Formula & System & Theory & Remark & Energy relative to bulk rutile (P42/mnm) and isolated H$_2$O at 0 K [meV per cation] \\
\hline
unsupported 10-cation-layer slab model of the rutile (P42/mnm) GeO$_2$ (001) surface & 2×2 supercell, 4 H$_2$O adsorbed on each surface per 78 Å² cell & LDA on r²SCAN+rVV10 geometries & not checked against measurements & 106.5 \\